| Formula | Space group | System | Method | Remark | Result |
|---|---|---|---|---|---|
| diamond cubic elemental silicon | - | Cr(i)-Ga(Si), charge 0, spin 5/2, about C3v symmetry, nucleus: Si with 4 Si at 2.32 to 2.35 Å, 4.82 Å from the atom with the most spin, mean of 3 alike | DD-PBE0 on HSE06 geometries | - | Voronoi spin population of the atom 0.020 electrons |
| threefold-coordinated Ga atom with one dangling bond and three N neighbours, near the interface between HfO2 and GaN(0001) | - | 0.7 Å into the GaN from interface 1, the Ga face, (0001), of GaN against HfO2, total charge 0, reaction: Ga-H + H2O → Ga-OH + H2 | r2SCAN+rVV10 | one path at one site in one model; not checked against measurements | E_rel of the initial state (ref. charge-neutral passivated site alone and free H2O) -0.53 eV; ΔETS relative to a lone neutral passivated DB and H2O gas 0.75 eV; relative energy of the final state (zero = neutral passivated site alone + H2O gas) -0.51 eV |
| layered hexagonal (held flat) Al0.75Sc0.25N with Zn on 2.08% of the cation sites and Hf on 2.08% of the cation sites | - | stress-free, one quasi-random Al34Sc12HfZnN48 cell | r²SCAN | not checked against measurements | unit-cell dimension a 3.408 Å; lattice parameter c 4.287 Å |
| GaN(0001), with OH on three in four of the top Ga atoms and H2O on the rest | - | N atom (in C6H8N, which has no bond to the surface; bonded to 3 H and C; donating 3 H bonds to O) of reacted aniline (turned into C6H8N (with H from the slab, with no bond to the surface)), coverage 0.95 per nm² | PBEsol ΔSCF on r2SCAN+rVV10 geometries | its lab check passed, but had no case like this; the slab has an unscreened polarization field; the surface is metastable, as it has a lower form; the slab's own field lowers the top's lines by roughly 0.2 eV against the substrate's; other products may be lower | N 1s binding energy (referenced to the vacuum level of the adsorbate-free surface, calibrated to one measured line) 405.39 eV; ΔEB(N 1s) relative to the substrate line 3.02 eV |
| orthorhombic Hf0.5Zr0.5O2(100) slab supported on non-crystalline SiO2 | - | Hf atom (bonded to 6 O at 2.10 to 2.20 Å; 2.1 Å from the defect's centre; 3.6 Å into the orthorhombic Hf0.5Zr0.5O2 from the interface) at an O vacancy (charge 0; 4.5 Å into the orthorhombic Hf0.5Zr0.5O2 from the interface) in a stack | HSE06 ΔSCF | atoms' shifts narrowly missed their lab check; one small model of the interface; the alloy is an ordered stand-in; the frozen core made Hf's shifts 21% too large in test molecules | ΔBE (Hf 4f, same atom, with defect minus without) -0.47 eV |
| the first intermediate in the aqueous cleavage of the Si-H bond of Si(CH3)3-H (a cluster model of hydrogen-rich SiC or SiCO) by OH⁻ | - | 3 further explicit waters, etchant at 1 mol/L, associative path; at this point: adduct | B3LYP-D4/C-PCM | - | Si(central)–H(leaving) bond length 1.631 Å; interatomic distance between Si and O in the new bond 1.962 Å; angle θ between the newly formed bond and the bond to the leaving group (LG) 176 ° |
| amorphous mixed oxide of indium, gallium and zinc in the atomic proportions 1:4:1 | - | metal with a share of the trapped electrons at an O vacancy (charge 0) | HSE06 ΔSCF on r2SCAN geometries | not checked against measurements; a learned potential made the glass; some sites include a lasting rearrangement of the glass | ΔEB(Ga 2p) relative to the Ga average in the defect-free film (mean of 44 sites where the atom is Ga) -0.39 eV; minimum Ga 2p core-level binding-energy shift over 44 Ga sites (relative to the Ga mean in the defect-free film) -0.99 eV; Ga 2p chemical shift with respect to the average Ga 2p binding energy in the defect-free film, highest of 44 sites where that atom is gallium 0.15 eV; site-to-site variation (1σ) in the Ga 2p core-level shift across the 44 sites where the atom in question is Ga 0.28 eV; mean Ga 2p binding energy of the 34 sites bound to 3 O minus that of all Ga atoms in the defect-free film -0.36 eV; mean Ga 2p binding energy of the 10 sites bound to 4 O minus that of all Ga atoms in the defect-free film -0.49 eV |
| InAlP2 | P-4m2 | Nb on In's site | r2SCAN with HSE06 band edges | such peaks were too low in GaN | emission peak energy for radiative electron capture in charge state +1 1.18 eV |